{"formula": "CaPbHfTiO6", "sg": "Pm, #6", "xc": "GGA-PBEsol", "remark": "doubtful: the cell and its end members may not have kept one structure", "alloy formation enthalpy from the Pmm2 parent compounds CaPbTi2O6 and CaPbHf2O6 [meV/atom]": 7.324}